{"formula": "MoO2Br2/Mo(111)", "xc": "r2SCAN+rVV10//rev-vdW-DF2", "remark": "the same calculation in rev-vdW-DF2 missed its lab check", "E_ads (negative if bound) [eV]": -7.15, "formation energy ΔEf with respect to solid molybdenum and gaseous HBr, H2O and H2 [eV]": -7.61}
{"formula": "the reaction cyclo[C(C(C)(CH3))CCC(CH2)CHCH]* + O* → cyclo[C(C(C)(CH3))CCC(CH)CHCH]* + OH* on Ru(0001)", "xc": "RPBE//rev-vdW-DF2", "reaction barrier referenced to the separately adsorbed reactants [eV]": 1.54}
{"formula": "indium gallium zinc oxide", "sg": "R3m, no. 160", "case": "substitutional aluminum impurity at the zinc site, ordered approximant, 1e20 defects/cc, each with charge +1, excl. free-carrier scattering, directional avg.", "xc": "HSE06 (partly with r2SCAN force constants) + T-matrix and Boltzmann transport", "remark": "the same calculation in r2SCAN missed its lab check on dopants that give free carriers; the real, disordered material conducts heat much less well", "lattice thermal conductivity at 300 K with defect scattering from the mass difference only [W m-1 K-1]": 24.3}
{"formula": "reactant complex of the gas-phase reaction Mo(cyclo[CH2CHCHCHCHCHCH])(CO)2 + Si(OH)(NH2)3 → MoH(cyclo[CH2CHCHCHCHCHCH])(OSi(NH2)3)(CO)2", "case": "singlet; second reactant: a molecular model of a silanol on nitride; surface modeled: silicon nitride", "xc": "ωB97X-D3(BJ)", "entropy change from the isolated reactants at 298 K and 1 bar [J/(mol K)]": -198.9, "d(Mo–N) of the additional bond between the reactants [Å]": 2.31, "MBO(Mo–N) for the additional bond between reactants 1 and 2": 0.38, "total Hirshfeld charge of the reactant 1 fragment [e]": -0.17}
{"formula": "monoclinic hafnia", "sg": "P2_1/c, no. 14", "case": "pair made of a substitutional fluorine impurity at the oxygen site and a hydrogen interstitial defect, lowest-energy configuration for each charge state", "xc": "r²SCAN", "remark": "not checked against measurements", "min eig(Pij), elastic dipole tensor, q = -2, EF − E_VBM = 0 (positive for expansion) [eV]": 1.6, "intermediate principal double-force moment of the defect (elastic dipole, positive = expansive), charge -2, Fermi level at the top of the valence band [eV]": 6.4, "largest elastic dipole eigenvalue at charge -2, Fermi energy at the valence-band maximum (positive if the lattice expands) [eV]": 16.1}
{"formula": "gaseous Bi(OH)3", "case": "name: trihydroxobismuth", "xc": "ωB97M-V//ωB97X-D3(BJ)", "Bi 6p contribution to the orbital occupied by the extra electron at the optimized anion geometry [%]": 78, "O 2p contribution to the orbital occupied by the extra electron at the optimized anion geometry [%]": 19, "root-mean-square (RMS) radius of the orbital occupied by the extra electron in the geometry-optimized anion [Å]": 1.9}
{"formula": "ZrO2:Gd (12.5 cat%) in the monoclinic P21/c phase with compensating V_O on 3.12% of sites", "case": "relaxed lattice parameters and positions (zero stress), one Zr28Gd4O62 SQS, no configurational averaging", "xc": "r²SCAN", "average low-frequency dielectric constant at constant strain": 20.1, "lowest principal clamped static permittivity ε^S": 17.3, "middle principal static relative permittivity at fixed strain": 20.7, "highest principal static relative permittivity at constant strain": 22.3}
{"formula": "Au", "sg": "Fm-3m", "case": "Ag on Au's site next to a vacancy of Au, in the lowest form on its migration path", "xc": "r²SCAN", "remark": "a rival form or path lies close; the same calculation in PBEsol missed its lab check", "Ω_rel [Å3]": -8.2}
{"formula": "gaseous HfHCl", "case": "name: chlorohydridohafnium", "xc": "B2GP-PLYP-D3(BJ)//ωB97X-D3(BJ)", "remark": "not checked against measurements; spin-contaminated", "electron affinity at the fixed neutral geometry [eV]": 0.75}
{"formula": "α-quartz SiO2", "sg": "P3221", "case": "Cu on Si's site, charge +1, spin 2, about C2 symmetry, nucleus: O with 2 Si at 1.59 to 1.63 Å, 4.29 Å from the atom with the most spin, mean of 2 alike", "xc": "HSE06", "remark": "a lower, rearranged state exists", "isotropic hyperfine parameter a for ¹⁷O [MHz]": -0.75, "¹⁷O anisotropic hfi parameter (A∥ − a)/2 [MHz]": -2.52, "¹⁷O CQ [MHz]": -5.16, "η": 0.32, "∫(ρ↑ − ρ↓) dV over the atom's Voronoi cell [electrons]": 0.052, "s contribution to the site's PAW-sphere spin magnetisation [electrons]": 0.001}
{"formula": "wurtzite-type Ga0.75Sc0.25N with indium substituted on 2.08% of the cation sites", "case": "relaxed lattice parameters and positions (zero stress), one Ga35Sc12InN48 SQS, no configurational averaging", "xc": "r²SCAN", "remark": "not checked against measurements", "cell length a [Å]": 3.279, "unit-cell dimension along the c axis [Å]": 5.221}
{"formula": "amorphous oxide with a metal composition of In:Ga:Zn = 1:4:1", "case": "O atom (bonded to 2 Ga and 1 Zn; 2.79 Å from the defect) at interstitial H (charge -1; as H on metal; nearest metals Ga at 1.6 Å, Ga at 2.2 Å, Ga at 3.2 Å, Ga at 3.3 Å and In at 3.4 Å)", "xc": "LAK on r2SCAN geometries", "remark": "such values missed their lab check; a learned potential made the glass; usually not the lowest form at this charge; includes a lasting rearrangement of the glass", "C_Q (e²qQ/h) of ¹⁷O [MHz]": 5.38}